| crystal | symmetry | system | functional | remark | result | expt. |
|---|---|---|---|---|---|---|
| coloradoite (HgTe) | - | - | PBEsol | - | density 7.887 g/cm³; mean distance to the nearest neighbour 2.821 Å; lattice constant a 6.514 Å; mean distance from the Hg site to its 4 nearest neighbours 2.821 Å | density 8.1 g/cm³ (zincblende, 300 K), a = 6.44 Å (sphalerite) |
| spinel FeCr2S4 | - | -0.5% isotropic strain within the (001) plane | PBE | not the ground state | density 3.857 g/cm³; mean distance to the nearest neighbour 2.335 Å; shortest distance from S to its first shell of neighbours 2.305 Å; longest distance from S to its first shell of neighbours 2.416 Å; strain normal to the (001) plane 0.461 % | unstrained FeCr2S4 (daubreeite, spinel type, Fd-3m): density 3.866 g/cm³ (298 K, X-ray diffraction) |
| monoclinic ordered InGa0.5Al0.5Se3 | Cm | - | PBEsol | - | density 4.811 g/cm³; mean distance to the nearest neighbour 2.486 Å; lattice constant a 14.35 Å; lattice constant b 3.809 Å; lattice constant c 11.82 Å; β of the conventional cell 121.3 ° | - |
| CaPbSn2O6 | I-42m | - | PBE | - | density 7.149 g/cm³; mean distance to the nearest neighbour 2.178 Å; lattice constant a 5.689 Å; lattice constant c 8.335 Å; mean distance from the Ca site to its 8 nearest neighbours 2.651 Å | - |
| Hf2MoCN2 | Imm2 | - | PBE | - | density 11.89 g/cm³; mean distance to the nearest neighbour 2.205 Å; lattice constant a 3.179 Å; lattice constant b 4.503 Å; lattice constant c 9.618 Å; mean distance from the Mo site to its 6 nearest neighbours 2.277 Å | - |
| trigonal ordered Si0.5Sn0.5 | P-3m1 | - | PBE | - | density 4.429 g/cm³; mean distance to the nearest neighbour 2.566 Å; lattice constant a 4.203 Å; lattice constant c 7.194 Å; mean distance from the Sn site to its 4 nearest neighbours 2.724 Å | - |
| LaPtAl3 | I4mm | - | PBE | - | density 6.683 g/cm³; mean distance to the nearest neighbour 2.642 Å; lattice constant a 4.375 Å; lattice constant c 10.77 Å; mean distance from the Pt site to its 5 nearest neighbours 2.504 Å | - |
| CdHgS2 | Pmn21 | - | PBE | - | density 5.921 g/cm³; mean distance to the nearest neighbour 2.573 Å; lattice constant a 4.218 Å; lattice constant b 8.421 Å; lattice constant c 5.956 Å; mean distance from the S site to its 4 nearest neighbours 2.580 Å | - |
| Hf2N2O | I4/mmm | - | PBEsol | - | density 7.830 g/cm³; mean distance to the nearest neighbour 2.012 Å; lattice constant a 3.966 Å; lattice constant c 10.82 Å; mean distance from the Hf site to its 4 nearest neighbours 2.079 Å | - |
| orthorhombic ordered CdS0.5Te0.25Se0.25 | Pmm2 | Pm ordering, 62% unlike pairs | r2SCAN | - | density 5.237 g/cm³; mean distance to the nearest neighbour 2.612 Å | - |
| hexagonal ordered W0.5Mo0.5Se2 | P-6m2 | - | rVV10 | - | density 7.719 g/cm³; mean distance to the nearest neighbour 2.571 Å; lattice constant a 3.354 Å; lattice constant c 13.15 Å; mean distance from the Se site to its 3 nearest neighbours 2.571 Å | - |
| L12 Pt3Ga | - | +4.5% uniaxial deformation along [001] | PBE | - | density 17.52 g/cm³; mean distance to the nearest neighbour 2.746 Å; shortest distance from Ga to its first shell of neighbours 2.746 Å; longest distance from Ga to its first shell of neighbours 2.829 Å; mean transverse strain -1.420 % | - |